Computed values

r²SCAN predicts that LaPtAg [Pnma] has a per-atom electron population of the occupied La(5d) states of 2.1, an EF-referenced center of mass of the occupied La 5d partial DOS of -2.79 eV, a per-atom electron population of the occupied La(4f) states of 0.2, an EF-referenced center of mass of the occupied La 4f partial DOS of -2.49 eV, a per-atom electron population of the occupied Pt(5d) states of 9.0 and an EF-referenced center of mass of the occupied Pt 5d partial DOS of -3.17 eV.